First-principles data

MoCp2 adsorbed on Mo(111) | rev-vdW-DF2 | nearest-neighbour distance from adsorbate Mo to surface Mo: 2.53 Å | smallest bond length between C of the adsorbate and Mo of the surface: 2.23 Å | smallest bond length between H of the adsorbate and Mo of the surface: 2.12 Å | longest Mo–C bond in the adsorbed species: 2.63 Å | maximum C-C bond length within the adsorbate: 1.50 Å